{"compound": "zincblende SiSn", "system": "-1% uniaxial strain along [111]", "method": "DFT-PBE", "strain energy per atom [meV per atom]": 0.960, "uniaxial stress σ (positive in tension) [GPa]": -1.094}
{"compound": "beta-tin(II) selenide", "system": "-3% uniaxial strain along [100], other dimensions held", "method": "DFT (LDA)", "strain energy per atom [meV per atom]": 7.450, "uniaxial stress σ (positive in tension) [GPa]": -3.189}
{"compound": "orthorhombic Ti2SiGeO8", "space_group": "Imm2, #44", "system": "-1% biaxial strain in the (001) plane", "method": "DFT-r2SCAN", "strain energy per atom [meV per atom]": 2.723, "mean in-plane stress (negative in compression) [GPa]": -4.236}
{"compound": "trigonal Cu4InGa3O8", "space_group": "P-3m1, #164", "system": "+2% biaxial strain in the (10-10) plane, other dimensions held", "method": "DFT-PBEsol", "strain energy per atom [meV per atom]": 11.41, "mean in-plane stress (negative in compression) [GPa]": 7.888}
{"compound": "SrPbTi2O6", "space_group": "P4/mmm", "system": "-2% uniaxial strain along [001]", "method": "PET-MAD-S 1.6 (machine-learned potential)", "strain energy per atom [meV per atom]": 4.297, "uniaxial stress σ (positive in tension) [GPa]": -5.834}
{"compound": "WMoTe4", "system": "isolated sheet, +2% uniaxial strain along a shortest lattice vector, other dimensions held", "method": "DFT-PBE", "remark": "doubtful: it includes the strain energy of another functional's geometry", "strain energy per atom [meV per atom]": -4.984}
{"compound": "hexagonal SrCaO2", "space_group": "P-6m2, #187", "system": "-1% uniaxial strain along [1-100]", "method": "rigid-ion Morse (force field)", "strain energy per atom [meV per atom]": 0.501, "uniaxial stress σ (positive in tension) [GPa]": -1.038}
{"compound": "zirconium(IV) telluride (ZrTe2)", "system": "isolated sheet, +3% biaxial strain in its plane", "method": "DFT (LDA)", "strain energy per atom [meV per atom]": 11.68, "average in-plane stress (tensile positive) [N/m]": 1.220}
{"compound": "orthorhombic dialuminium titanium pentaoxide (Al2TiO5)", "space_group": "Cmc2_1, #36", "system": "+3% uniaxial strain along [010]", "method": "PET-MAD-S 1.6 (machine-learned potential)", "strain energy per atom [meV per atom]": 7.933, "uniaxial stress σ (positive in tension) [GPa]": 8.117}
{"compound": "trigonal Ga2PAs", "space_group": "P3m1, #156", "system": "+4.5% biaxial strain in the (0001) plane", "method": "DFT-r2SCAN", "strain energy per atom [meV per atom]": 45.41, "mean in-plane stress (negative in compression) [GPa]": 7.033}
{"compound": "rhombohedral LuSc3Ga2Al2O12", "space_group": "R3, #146", "system": "+1.2% uniaxial strain along [0001]", "method": "SevenNet-0 (machine-learned potential)", "strain energy per atom [meV per atom]": 0.883, "uniaxial stress σ (positive in tension) [GPa]": 2.219}
{"compound": "trigonal GeSi3O8", "space_group": "P3, #143", "system": "+1.6% uniaxial strain along [0001]", "method": "MACE-MPA-0 (machine-learned potential)", "strain energy per atom [meV per atom]": 2.549, "uniaxial stress σ (positive in tension) [GPa]": 3.078}
{"compound": "ZrWSn2Se4S4", "space_group": "C2/m", "system": "+0.75% biaxial strain in the (100) plane", "method": "DFT-r2SCAN", "strain energy per atom [meV per atom]": 0.514, "mean in-plane stress (negative in compression) [GPa]": 0.542}
{"compound": "rhombohedral RhCo", "space_group": "R-3m, #166", "system": "+1.6% uniaxial strain along [0001], other dimensions held", "method": "MACE-MPA-0 (machine-learned potential)", "strain energy per atom [meV per atom]": 3.917, "uniaxial stress σ (positive in tension) [GPa]": 5.944}
{"compound": "RuNiGe2", "space_group": "Pmn21", "system": "-3% biaxial strain in the (010) plane", "method": "DFT-PBEsol", "strain energy per atom [meV per atom]": 15.81, "mean in-plane stress (negative in compression) [GPa]": -5.691}
{"compound": "trigonal Hf3TiAl2C2", "space_group": "P-3m1, #164", "system": "+0.75% biaxial strain in the (0001) plane", "method": "PET-OMAD-S (machine-learned potential)", "strain energy per atom [meV per atom]": 1.534, "mean in-plane stress (negative in compression) [GPa]": 2.073}
{"compound": "RbAlO2", "space_group": "Fd-3m", "system": "+0.8% biaxial strain in the (001) plane", "method": "RPBE", "strain energy per atom [meV per atom]": 0.579, "mean in-plane stress (negative in compression) [GPa]": 0.663}
{"compound": "CsCl-type ruthenium monosilicide", "space_group": "Pm-3m, #221", "system": "+2% biaxial strain in the (001) plane, other dimensions held", "method": "PET-OMat-S (machine-learned potential)", "strain energy per atom [meV per atom]": 18.50, "mean in-plane stress (negative in compression) [GPa]": 11.20}
{"compound": "cubic SrTiO3", "space_group": "Pm-3m", "system": "+2% uniaxial strain along [110]", "method": "PET-MAD-S 1.6 (machine-learned potential)", "strain energy per atom [meV per atom]": 4.050, "uniaxial stress σ (positive in tension) [GPa]": 5.399}
{"compound": "orthorhombic indium sesquioxide (In2O3)", "space_group": "Pbcn, #60", "system": "-0.5% biaxial strain in the (100) plane", "method": "PET-MAD-S 1.6 (machine-learned potential)", "strain energy per atom [meV per atom]": 0.535, "mean in-plane stress (negative in compression) [GPa]": -1.396}
{"compound": "CaH2O2", "system": "isolated sheet, +3% biaxial strain in its plane", "method": "DFT-PBE", "strain energy per atom [meV per atom]": 6.651, "average in-plane stress (tensile positive) [N/m]": 1.676}
{"compound": "CuPt-ordered InGaSb2", "space_group": "R3m, #160", "system": "-2.4% biaxial strain in the (0001) plane, other dimensions held", "method": "DFT-PBE", "strain energy per atom [meV per atom]": 13.96, "mean in-plane stress (negative in compression) [GPa]": -2.715}
{"compound": "trigonal Zn2NCl", "space_group": "P3m1, #156", "system": "-1% biaxial strain in the (0001) plane", "method": "DFT (LDA)", "strain energy per atom [meV per atom]": 2.267, "mean in-plane stress (negative in compression) [GPa]": -2.355}
{"compound": "monoclinic Sc2InN3", "space_group": "C2/m, #12", "system": "+0.75% uniaxial strain along [001]", "method": "PET-OMat-S (machine-learned potential)", "strain energy per atom [meV per atom]": 0.607, "uniaxial stress σ (positive in tension) [GPa]": 2.134}